Computed values

HSE06 hybrid DFT run on 4H-silicon carbide [#186], Os dopant on a Si site (OsSi), 4H polytype, charge -1, spin 1/2, on the hexagonal site of Si, about Cs symmetry, nucleus: C with 3 Si at 1.83 to 1.84 Å and 1 Os at 2.06 Å, 2.06 Å from the atom with the most spin finished: isotropic ¹³C hyperfine coupling constant = 5.71 MHz, dipolar part of the ¹³C hyperfine interaction, (A∥ − A_iso)/2 = 4.76 MHz, ∫(ρ↑ − ρ↓) dV over the atom's Voronoi cell = 0.057 electrons, site-projected net spin of s character (PAW sphere) = 0.001 electrons, local p-channel spin population (PAW-sphere projection) = 0.019 electrons
PBEsol on HSE06 geometries run on diamond (carbon), substitutional S impurity neighboring a substitutional N impurity (SC–NC), charge 0, spin 1/2, about Cs symmetry, nucleus: C with 3 C at 1.50 to 1.54 Å and 1 S at 1.68 Å, 1.68 Å from the atom with the most spin, mean of 2 alike (remark: this charge is never the stable one) finished: isotropic ¹³C hyperfine coupling constant = 52.6 MHz, dipolar part of the ¹³C hyperfine interaction, (A∥ − A_iso)/2 = 2.65 MHz, ∫(ρ↑ − ρ↓) dV over the atom's Voronoi cell = 0.037 electrons